Calculated properties

Compound, System, Method, Remark, Result
clean (0001) face of α-phase Al2O3, "band of the symmetric Si-C stretch of CH3 bonded to Si (mixed with the Al-O stretch of O bonded to three Al and Si; one mode per cell) at the reacting site after the step SiMe3(NMe2) → SiMe3* + NMe2*, slab model with a cell area of 1.4 nm²", r2SCAN+rVV10, "other bonds also changed, which the equation doesn't show; the product may have lower forms", mean internuclear distance r of the bonds taking part in the stretch 1.863 angstrom; Cartesian spring constant between the bonded atoms along the internuclear axis 14.8 eV/Å²; share of the assigned vibration in the band 51 %
hydroxyl-covered (0001) facet of hexagonal-phase La2O3 (10.0 OH/nm²), "band of the Mo-O stretch of O bonded to La and Mo (one mode per cell) at the reacting site after the step O-H* + MoO2Cl2 → O-MoO2Cl* + HCl, slab model with a cell area of 1.2 nm²", PBEsol, one of several forms of this termination; the product may have lower forms, mean internuclear distance r of the bonds taking part in the stretch 1.758 angstrom
Si(001)-2×1 with adsorbed H on all spectator sites, "band of the antisymmetric B-H stretch of BH2 bonded to two Si (one mode per cell) at the reacting site after the step BH3(g) → BH2* + H* (at neighbouring atoms of two dimers in one row (bare Si and bare Si)), slab model with a cell area of 2.4 nm²", rev-vdW-DF2, the product may have lower forms, mean internuclear distance r of the bonds taking part in the stretch 1.200 angstrom
α-cristobalite SiO2(101) with 4.9 single silanols per nm², "band of the antisymmetric Hf-Cl stretch of Cl bonded to Hf (one mode per cell) at the reacting site before the step O-HfCl3* + MeOH → O-HfCl2(OMe)* + HCl (earlier: HfCl4 binds at O-H and loses Cl as HCl), 1.6 nm² cell", rev-vdW-DF2, -, mean internuclear distance r of the bonds taking part in the stretch 2.373 angstrom
"(NH2 + H)/AlN(10-10) at full coverage (one NH2 atop each surface Al, one H atop each surface N)", "band of the Hf-N stretch of N bonded to two C and Hf (mixed with the rock of CH3 bonded to N; rock of CH3 bonded to C; one mode per cell) at the reacting site after the step N-H* + Hf(NEtMe)4 → N-Hf(NEtMe)3* + HNEtMe, slab model with a cell area of 0.9 nm²", PBEsol, the product may have lower forms, mean internuclear distance r of the bonds taking part in the stretch 2.095 angstrom
(0001)-oriented β-Si3N4 with 6.0 NH2 and 6.0 NH surface species per nm², "band of the N-H stretch of NH bonded to two Si (one mode per cell) at the reacting site before the step N-HfCl(NH2)2* + NH3 → N-Hf(NH2)3* + HCl (earlier: HfCl4 binds at N-H and loses Cl as HCl, then NH3 replaces the grafted group's Cl with NH2, releasing HCl (twice)), slab model with a cell area of 1.5 nm²", r2SCAN+rVV10, -, mean internuclear distance r of the bonds taking part in the stretch 1.018 angstrom; Cartesian spring constant between the bonded atoms along the internuclear axis 39.4 eV/Å²
bare Ru(0001), "band of the C-C stretch of CH bonded to two C and Ru (mixed with the bend of CH bonded to two C and Ru; the 2nd highest in wavenumber of 5 such; 2 modes per cell) at the reacting site after the step RuCp2 → Ru(C5H5)* + C5H5*, 1.0 nm² cell", r2SCAN+rVV10, the product may have lower forms, mean internuclear distance r of the bonds taking part in the stretch 1.455 angstrom; Cartesian spring constant between the bonded atoms along the internuclear axis 22.9 eV/Å²; share of the assigned vibration in the band 61 %
otherwise clean Si0.75Ge0.25(001)-2×1, "band of the Si-H stretch of SiH bonded to three Si (one mode per cell) at the reacting site before the step H* + H* → H2(g) (at the two atoms of one dimer (Si-H and Si-H)), slab model with a cell area of 2.4 nm²", rev-vdW-DF2, -, mean internuclear distance r of the bonds taking part in the stretch 1.503 angstrom
bare Ir(111), "band of the antisymmetric C-H stretch of CH3 bonded to Ir (2 modes per cell) at the reacting site before the step Me* + H* → CH4 (earlier: CH4 dissociates at a bond to H), 1.0 nm² cell", PBEsol, -, mean internuclear distance r of the bonds taking part in the stretch 1.101 angstrom
clean W(110), "band of the Mo-O stretch of O bonded to Mo and W (mixed with the W-O stretch of O bonded to Mo and W; one mode per cell) at the reacting site after the step MoO2Cl2 → MoO2Cl* + Cl*, slab model with a cell area of 1.1 nm²", PBEsol, the product may have lower forms, mean internuclear distance r of the bonds taking part in the stretch 1.866 angstrom
"TiN(111), with a full layer of O in the places of the next N, and H on one O in three", "band of the antisymmetric C-H stretch of CH3 bonded to Si (6 modes per cell) at the reacting site after the step O-H* + SiMe3(NMe2) → O-SiMe3* + HNMe2, 0.9 nm² cell", rev-vdW-DF2, an idealized termination; the product may have lower forms, mean internuclear distance r of the bonds taking part in the stretch 1.102 angstrom
clean Si0.5Ge0.5(001)-(2×1) surface, "band of the Si-C stretch of CH3 bonded to Si (mixed with the wag of SiH2 bonded to C and Si; one mode per cell) at the reacting site after the step SiH3CH3(g) → SiH2CH3* + H* (at the two atoms of one dimer (bare Si and bare Si)), slab model with a cell area of 2.5 nm²", PBEsol, the product may have lower forms, mean internuclear distance r of the bonds taking part in the stretch 1.876 angstrom